* ZrHfO4 [Pc], Al(Zr)–Ta(Hf), polar orthorhombic phase, Hf and Zr in alternate (001) planes, charge +1, spin 1/2, about C1 symmetry, nucleus: Ta with 7 O at 1.93 to 2.22 Å, part of the defect, 3.25 Å from the atom with the most spin: DD-PBE0 on HSE06 geometries (remark: transition-metal guests' couplings missed their lab check; a lower, rearranged state exists; the PAW potential made test molecules' isotropic parts too large; the isotropic part lacks core polarization) ¹⁸¹Ta isotropic hyperfine constant a -4.15 MHz